Simulation summary

We ran PBE on dicalcium lead tetraoxide (010) (Pbam, orthorhombic) (slab thickness = 19.8 Å) and found that its conduction band minimum below the vacuum level is 3.59 eV.

When Hg2CdMg2S5 (100) (I-4m2, tetragonal) (slab thickness = 4.1 Å) is calculated with LDA (remark: doubtful: the cells may differ in a second way, such as a distortion that only some of them made, so their differences needn't come from the stated change), the conduction band minimum below the vacuum level is 4.03 eV.